First-principles data

Task: estimate the r²SCAN result for SrPd2Sb2 in P4/nmm.
Answer: N(E) within ~0.2 eV of EF 0.438 states/eV per atom

Task: estimate the r²SCAN result for RuCaO2Se in P4/mmm, tetragonal.
Answer: N(E) within ~0.2 eV of EF 0.615 states/eV per atom

Task: estimate the GGA-PBEsol result for NbTiN2 in P4/mmm, tetragonal (remark: doubtful: the k-mesh, or the interpolation on it, may be too coarse).
Answer: N(E) within ~0.2 eV of EF 0.461 states/eV per atom and Fermi-surface average of vF 7.707 10⁵ m/s

Q: What does GGA-PBE give for B2 TiRu in Pm-3m (at 1.5 GPa)?
A: The N(E) within ~0.2 eV of EF is 0.271 states/eV per atom, the Fermi-surface average of vF is 6.388 10⁵ m/s, the Drude plasma energy ħω_p averaged over directions is 4.762 eV and the orientationally averaged ρλ figure of merit is 15.35 10⁻¹⁶ Ω m².

Q: What does r²SCAN give for Pt3Ge in C2/m, monoclinic (remark: doubtful)?
A: The N(E) within ~0.2 eV of EF is 0.212 states/eV per atom.

Q: What does revTPSS give for Ta2NbN3 in Cm?
A: The N(E) within ~0.2 eV of EF is 0.044 states/eV per atom.

Task: estimate the LDA result for Al4ZnNiMn2 in Pmmm, orthorhombic.
Answer: N(E) within ~0.2 eV of EF 0.447 states/eV per atom, spin polarization ratio near the Fermi energy 2.81 % and largest atomic spin magnetic moment 2.685 μB

Q: What does LAK give for InAlCO in P3m1 (+2.4% biaxial strain in the (0001) plane) (remark: doubtful: the average over energy may be far from the value at the Fermi level itself, and can even change the other way)?
A: The N(E) within ~0.2 eV of EF is 0.072 states/eV per atom.

Task: estimate the GGA-PBE result for ZrW3C4 in R-3m.
Answer: N(E) within ~0.2 eV of EF 0.410 states/eV per atom

Task: estimate the GGA-PBE result for Co4NbTi in F-43m, cubic.
Answer: N(E) within ~0.2 eV of EF 1.499 states/eV per atom

Q: What does r²SCAN give for tricesium bismuthide in P63/mmc, hexagonal (remark: doubtful)?
A: The N(E) within ~0.2 eV of EF is 0.183 states/eV per atom.

Task: estimate the GGA-PBE result for L10 PdPt ((001)-plane biaxial strain: -1.5%).
Answer: N(E) within ~0.2 eV of EF 1.791 states/eV per atom

Q: What does GGA-PBE give for B2 CdCa in Pm-3m, cubic?
A: The N(E) within ~0.2 eV of EF is 0.678 states/eV per atom and the Fermi-surface average of vF is 6.867 10⁵ m/s.

Q: What does r²SCAN give for theta-Ga2Cu ((001)-plane biaxial strain: -0.75%)?
A: The N(E) within ~0.2 eV of EF is 0.239 states/eV per atom, the Fermi-surface average of vF is 11.26 10⁵ m/s, the strain energy is 1.003 meV per atom and the mean biaxial stress (tension positive) is -1.315 GPa.

Task: estimate the GGA-PBEsol result for Co4MoNb in F-43m, cubic.
Answer: N(E) within ~0.2 eV of EF 1.799 states/eV per atom

Task: estimate the r2SCAN+rVV10 result for Ag2NiMn in P4/mmm, tetragonal (in the MnNiZn2 lattice).
Answer: N(E) within ~0.2 eV of EF 0.368 states/eV per atom, Fermi-surface average of vF 6.283 10⁵ m/s, spin polarization ratio near the Fermi energy -25.02 % and largest atomic spin magnetic moment 3.694 μB